Calculated properties

LDA run on MgCd2C3N6(010) slab (C2/m, no. 12), 5.2 Å thick finished: ionization potential (IP) = 5.32 eV
LDA run on 1T-titanium diselenide (P-3m1, no. 164), 2D form, number of layers: 2 finished: E_vac − EF = 5.62 eV
PBEsol run on sodium iron arsenide (NaFeAs) (P4/nmm, no. 129), (100) surface, 3.9 Å thick (remark: doubtful: it includes the strain energy of another functional's geometry) finished: surface energy σ = 1.14 J/m²
PBE run on Ta2VC3 (P-3m1), (10-10) surface, 10.8 Å film finished: E_vac − EF = 4.18 eV
r2SCAN run on MgZnTe2 (P-4m2, no. 115), Cl on the Te site (ClTe), 1 of 16 replaced finished: cell length a = 4.447 angstrom, cell parameter along the c axis = 6.317 angstrom, mean dopant–neighbour distance over the 4 closest atoms = 2.827 angstrom, per-atom volume change ΔV/V0 = 0.498 %
PBEsol run on Ge2SiN4 (P21/m), (010) surface, 4.5 Å film finished: mean NN distance = 1.745 angstrom, distance between the top and bottom atomic planes of the slab = 3.762 angstrom, separation of the closest pair of atoms = 1.630 angstrom
PET-OMAD-S (machine-learned potential) run on BiNbTe4 (Pmn21), (100) surface, 7.6 Å film finished: surface energy σ = 0.30 J/m²
MACE-MPA-0 (machine-learned potential) run on inverse Heusler Cr2CoAl finished: formation enthalpy = -0.12 eV/atom